Calculated properties

Q: What does r²SCAN+rVV10 give for an O vacancy with added 2 H near the interface of amorphous Al2O3 on SnO(001) (1.1 Å into the amorphous Al2O3 from interface 1) (remark: one site in one model; shallow levels aren't counted)?
A: The q (E$_{VBM}$ ≤ E$_{F}$ ≤ E$_{CBM}$, SnO) is 0.00 e.